Calculated properties

crystal, system, theory, result
ε-Fe3N, "neutral native N interstitial, 24-atom cell, Fe-rich", MACE-MPA-0 (machine-learned potential), energy of formation 0.30 eV
Ge2SeS, sheet, WC, conduction band minimum below the vacuum level 3.48 eV